Simulation summary

Compound; Symmetry; Case; Functional; Remark; Result
Ca₂N; No. 60; -; DFT (r2SCAN); the magnetic order is undecided; magnetization M 0.28 μB per atom
V₂O₄F; No. 8; -; r2SCAN+U+rVV10; -; volumetric mass density 3.56 g/cm3
Li₂BaGaAlO₂N₂; No. 10; temperature: 300; hybrid DFT (HSE06); -; BTE-predicted c-direction phonon thermal conductivity κph at room temperature in HSE06 3.21 W m⁻¹ K⁻¹
V₃C₂H; No. 166; -; DFT (PBEsol); -; bulk modulus B 265 GPa
YSe₂S; No. 63; -; r2SCAN+rVV10; -; "b-axis plasma energy ħω_p 0.31 eV; plasma frequency ωp along c 8.73 eV; plasma frequency maximized over polarization directions 8.73 eV"
CuGaGeTe4; I-4; temperature: 600, bands: hse06, carriers: electrons, doping: 19; strained cells' stresses (r2SCAN); -; longitudinal elastic stiffness given to AMSET 63 GPa
PbBi₂Te₂Se₂; No. 166; (0001) face; r2SCAN+rVV10; -; ionization potential (IP) 5.67 eV
Y₃AlSi₅; No. 109; -; DFT (PBEsol); -; bulk modulus B 92 GPa
Pb₄La₂O₇; No. 2; (001) face; DFT (r2SCAN); -; ionization potential (IP) 4.94 eV
DyBO3; R-3c; temperature: 300; DFT (r2SCAN); -; "largest principal value of the r2SCAN BTE lattice thermal conductivity tensor at room temperature 4.55 W m⁻¹ K⁻¹; average lattice thermal conductivity κL at room temperature without isotope scattering (Boltzmann transport equation, r2SCAN) 4.55 W m⁻¹ K⁻¹; 4ph scattering rate Γ_4ph normalised by the total rate for heat-carrying modes at room temperature (BTE with r2SCAN force constants) 7.0 %; MFP below which phonons contribute 50% of κ_lat at room temperature (r²SCAN, BTE) 12.8 nm; lattice thermal conductivity along the a axis at room temperature from the Boltzmann transport equation with r2SCAN 4.39 W m⁻¹ K⁻¹; r2SCAN lattice thermal conductivity κL in the b direction at room temperature from the phonon Boltzmann equation 4.39 W m⁻¹ K⁻¹"
BiAsO₃; No. 161; -; PBE0; -; average volume per atom 19.5 A^3/atom
Ti5Ge2N8; R-3m; (0001) surface; DFT (r2SCAN); -; vacuum work function 5.27 eV
MgAl2SiN4; Pmn21; -; DFT (r2SCAN); -; high-frequency dielectric constant ε∞ (r2SCAN) 4.13
Cr₂Ti₃GeO₁₁; No. 2; -; r2SCAN+U; -; lowest zone-centre optical mode frequency 129 cm-1
V2O5; Ama2; -; G0W0 from r2SCAN, with spin-orbit coupling where it matters, at 300 K; -; n-type DOS effective mass md* at the G₀W₀ level 1.10 m₀
Sc₄Sb₄SeS₁₁; No. 1; gap: HSE06, wavelength: 1310, height: 262; MPB, on r2SCAN with the gap of HSE06; -; min. pitch of two adjacent waveguides operating at 1310 nm 1004 nm